KDP (KH2PO4) (I-42d): calculated and measured properties

Band gap: calculated: DFT-HSE06 7.59 eV; DFT-r2SCAN 6.45 eV; DD-r²SCANH 10.34 eV | experiment: 7.0 eV (298 K)
Formation energy: calculated: DFT-r2SCAN -1.954 eV/atom | experiment: -373.36 kcal/mol, or -2.0238 eV/atom (formation enthalpy, 298 K); -1568.3 kJ/mol, or -2.0318 eV/atom (formation enthalpy, 298 K)